DFT results

PBEsol + Boltzmann transport predicts that hcp Ru(11-20) roughened by 0.25 monolayer of its own atoms on random lattice sites (average of 2 samples, 80 Å² surface supercell) (remark: the same calculation in r2SCAN missed its lab check) has a diffuse scattering fraction 1 - p (0 for specular scattering) of 0.775, a surface-scattering contribution to the resistivity–thickness product per surface, thick-film limit, averaged over current directions of 5.99 μΩ cm nm, an excess resistivity × film thickness per surface, thick-film limit, for current flow along [0001] of 3.19 μΩ cm nm and an excess resistivity × film thickness per surface, thick-film limit, for current flow along [1-100] of 8.80 μΩ cm nm.

PBEsol + Boltzmann transport predicts that flat (211) face of NiAl in the CsCl structure, with no adatoms or overlayer (smallest surface unit cell) (remark: the same calculation in r2SCAN missed its lab check on pure metals) has a diffuse scattering fraction 1 - p (0 for specular scattering) of 0.803, a surface-scattering contribution to the resistivity–thickness product per surface, thick-film limit, averaged over current directions of 11.46 μΩ cm nm, an excess resistivity × film thickness per surface, thick-film limit, for current flow along [01-1] of 9.07 μΩ cm nm, an excess resistivity × film thickness per surface, thick-film limit, for current flow along [1-1-1] of 13.85 μΩ cm nm, a complement of the specularity parameter, 1 - p, before structural relaxation (0 for specular scattering) of 0.814 and an excess resistivity × film thickness per surface, thick-film limit, assuming completely diffuse surface scattering of 14.28 μΩ cm nm.